DFT results

At the PBE0-D3(BJ)/SMD//B3LYP-D4 level, Ge–O bond cleavage in Ge(OH)3-OSiH3 (a cluster model of SiGe oxide) by H3PO4 in aqueous solution (2 further explicit waters, etchant at 1 mol/L, associative path) (remark: this method missed its lab check; the change with temperature is unreliable) shows a log10 of the Eyring rate constant per bond (s⁻¹) at 80 °C and 1 M etchant of 5.2 and a log10 of the Eyring rate constant per bond (s⁻¹) at 160 °C and 1 M etchant of 4.6.
According to RPBE ΔSCF on r2SCAN+rVV10 geometries, a C atom (bonded to H and 2 C; one of 2 alike) of intact adsorbed CoCp2 on clean NiSi(010) (Pnma setting, b the shortest axis) (coverage 0.89 per nm²) (remark: not checked against measurements; the thin slab distorts; the surface is metastable, as it has a lower form; partly dissociated, with a bond stretched by over 18%; a bond of the surface opens) has a work-function-corrected C 1s binding energy shift vs. C with 4 bonded H neighbours in CH4 vapour (Φ of the adsorbate-free surface added) of -2.17 eV.
At the DFT-PBEsol level, the V_Co-W_Co complex in hcp Co [P6_3/mmc, no. 194] (in the lowest form on its migration path) (remark: the same calculation in RPBE missed its lab check) shows a lowest eigenvalue of the elastic dipole tensor (positive for lattice expansion) of -0.3 eV, an intermediate eigenvalue of the elastic dipole tensor (positive for lattice expansion) of 0.4 eV and a P1 (elastic dipole principal values ordered P1 ≥ P2 ≥ P3, positive for dilatation of the crystal) of 0.7 eV.
According to DFT (LDA), polar Pca2₁ HfO2 with cation-site La and anion-site H fractions of 3.12% and 1.56% respectively (stress-free, one quasi-random Hf31LaO63H cell, lowest unconstrained path found for polarization reversal in 32 formula units) (remark: not checked against measurements) has a polarization reversal barrier of 59.0 meV per formula unit.
According to rev-vdW-DF2, an ordered monolayer of the phosphonic acid C6H2F5O3P (R-PO(OH)2 → RPO3H* + ½ H2, R = pentafluorophenyl) on bare Mo(110) substrate (2.86 molecules per nm², 1 per cell) (remark: not checked against measurements) has an energy change per molecule on reaction of the gas with the uncoated surface (negative if energy is released) of -2.95 eV, a SAM formation energy per area vs the unfunctionalized surface and gas-phase precursor (favorable when negative) of -8.4 eV/nm² and a bare-substrate work function of 4.83 eV.
At the RPBE on r2SCAN geometries level, interstitial Sn in NbB2 [P6/mmm] (remark: not checked against measurements; it pushes an atom of B off its site) shows an E_sol(Sn) vs. bulk Sn of 12.58 eV.
According to r2SCAN ΔSCF on r2SCAN+rVV10 geometries, a Sb atom (in a molecule with no bond to the surface; bonded to 3 O) of intact adsorbed Sb(OEt)3 on (101) surface of α-cristobalite SiO2 with a single-silanol density of 4.9 nm⁻² (coverage 0.61 per nm²) (remark: its lab check passed, but had no case like this; its calibration, in a metal, may not carry over; less sure, as electrons probably drifted into a level that the hole pulls down) has a Sb 3d5/2 BE (vs. E_vac of the adsorbate-free surface, one-point calibration to experiment) of 535.92 eV.
At the DFT-HSE06 level, interstitial oxygen near the interface between amorphous HfO2 and the underlying amorphous SiO2 (5.0 Å into the amorphous SiO2 from interface 1, bonded to 1 O + 1 Si at charge 0, bonded to 2 Si at charge -2) (remark: one site in one model; this method missed its lab check) shows a (0/-2) charge transition level above the VBM of amorphous HfO2 of 3.52 eV, a trap level (0/-2) below EC of a-HfO2 of 2.04 eV, a (0/-2) charge transition level above the VBM of amorphous SiO2 of 4.29 eV and a trap level (0/-2) below EC of a-SiO2 of 3.19 eV.
According to RPBE on r2SCAN geometries, the Sb PKA in GaSb [F-43m, no. 216] (bonded to 4 Ga, 144-atom cell at 0 K, kicked along [0.32 -0.48 1], 26° from pointing at a bonded neighbour, on a line that passes 1.2 Å from the Ga atom 2.4 Å ahead, one trajectory after a recoil of 11.9 eV) (remark: not checked against measurements) has a maximum potential energy along the trajectory relative to the perfect crystal of 8.28 eV.
At the collision-limit rate theory on ωB97M-V//ωB97X-D3(BJ) level, the gas-phase protolysis Co(tmeda)Cl2 + (CH3)3CNH2 → Co((CH3)3CNH)(tmeda)Cl + HCl (tmeda: tetramethylethylenediamine) (remark: this method missed its lab check on rates; no saddle was found, and the real rate may be far lower) shows a log10 per-collision reaction probability (upper bound, 100 °C, high-pressure limit) of -19.6, a log10 per-collision reaction probability (upper bound, 200 °C, high-pressure limit) of -15.9, a log10 per-collision reaction probability (upper bound, 300 °C, high-pressure limit) of -13.4 and a log10 per-collision reaction probability (upper bound, 400 °C, high-pressure limit) of -11.7.
At the RPBE on r2SCAN geometries level, the recoil ejection of H from the surface of H/Si(111) at 1 ML on top Si sites, with an excess of 10.4 H per nm² (kick along the outward normal to the H atom, which has 1 H-Si bond to the surface and is outermost, 1.15 nm² cell at 0 K) (remark: the same calculation in r2SCAN missed its lab check on differences between elements' cohesive energies) shows an unrelaxed removal energy of neutral H (all atoms fixed) of 3.52 eV.
According to DFT-r2SCAN, an O atom (bonded to 2 In and 2 Zn; 3.13 Å from the defect) at interstitial H (charge +1; as a hydroxyl; nearest metals In at 2.6 Å, In at 2.7 Å, In at 2.7 Å, Zn at 2.9 Å and Ga at 2.9 Å) in amorphous In-Ga-Zn oxide (In:Ga:Zn = 5:1:6) (remark: not checked against measurements; a learned potential made the glass; includes a lasting rearrangement of the glass; without the cell's charged background, about 0.2 eV higher per unit of positive charge; with the core hole its sign may differ) has an initial-state O 1s binding energy relative to the average for oxygen in the defect-free film of 0.09 eV and an O 1s binding energy shift without final-state effects, relative to the same atom in the absence of the defect of 0.10 eV.
At the RPBE//r2SCAN+rVV10 level, the etch step (*As)2(*AsCl)InCl → the surface without it + InCl(g) (InCl leaving; once the site has reacted with 1 Cl2) on bare InAs(110) surface (1.57 nm² cell) (remark: not checked against measurements; it's only for a move to another site; other bonds change too) shows a reaction energy with the products still adsorbed of 0.91 eV.
According to DFT-HSE06, the H_i-V_Al complex in theta-Al2O3 (charge +1, spin 3/2, on the Al site with 4 O at a mean 1.77 Å, about Cs symmetry, nucleus: Al with 4 O at 1.75 to 1.80 Å, 3.38 Å from the atom with the most spin, mean of 2 alike) (remark: the isotropic part lacks core polarization) has an aluminum-27 A-tensor principal value closest to zero of -4.30 MHz, a ²⁷Al principal hyperfine constant Aii (middle in magnitude) of -4.90 MHz and an aluminum-27 A-tensor principal value with the largest magnitude of -5.30 MHz.
At the optB88-vdW//rev-vdW-DF2 level, MoO2Cl2(a) → MoOCl2(a) + O(a) on Si-terminated t-MoSi2(112) predosed to a coverage of 4.8 Cl atoms/nm² (1.24 nm² cell) (remark: the same calculation in rev-vdW-DF2 missed its lab check on clean surfaces' barriers; the surface itself rearranges; the layer rearranges into a higher form than its reference, and a lower one may exist; the saddle has no imaginary mode on a rigid slab) shows a transition-state energy relative to the adsorbed reactant of 0.34 eV.
According to DFT-r2SCAN, CuI [F-43m, no. 216] (in tension along [111], other stresses relaxed) has a smallest Christoffel matrix eigenvalue ρv² over all directions at 13.8% tensile strain of 5.6 GPa.